Computed values

r2SCAN with HSE06 band edges run on corundum (aluminum(III) oxide), fluorine dopant on an oxygen site, growth conditions giving the lowest defect formation energy (remark: further charges may be stable) finished: E_form (E_F at midgap) = 0.15 eV
r2SCAN with HSE06 band edges run on BaSi₄O₉ in P6̄c2, carbon dopant on an oxygen site, 6k site at (0.4, 0.26, 0.25), growth conditions most favorable to the defect (remark: further charges may be stable) finished: E_form (E_F at midgap) = 4.11 eV
r2SCAN with HSE06 band edges run on perovskite GaYO₃ in Pnma, oxygen interstitial, growth conditions giving the lowest defect formation energy finished: E_form (E_F at midgap) = 3.56 eV
r2SCAN with HSE06 band edges run on AlN in P42/mnm, P on N's site, in the growth that favours it most (remark: further charges may be stable) finished: E_form (E_F at midgap) = 2.85 eV